Simulation summary

At the r²SCAN+rVV10 with HSE06 band edges level, BaB2O4 (11-20) [R3c] on a GeTe (111) [Fm-3m] substrate shows a valence-band edge of the film above that of the substrate of -4.16 eV and a conduction-band edge of the film above that of the substrate of 2.28 eV.

At the r²SCAN+rVV10 level, Ir (100) [Fm-3m] on a GaN (11-20) [P6_3mc] substrate (remark: this method failed a lab check: work of separation) shows a work of separation W_sep of 3.19 J/m².

At the r²SCAN level, Ir3Rh2 (I4/mmm) shows an interfacial work of adhesion to the α-alumina (0001) surface, computed with r2SCAN of 1.38 J/m², a γ_int with α-Al₂O₃(0001) (r2SCAN) of 2.94 J/m² and a wetting ratio on sapphire(0001) (r2SCAN) of 0.28.

At the r²SCAN+rVV10 with HSE06 band edges level, a Zn (0001) coating on Sr-terminated orthorhombic perovskite-structured SrHfO3 (101) shows a Schottky barrier to the conduction band of 2.33 eV.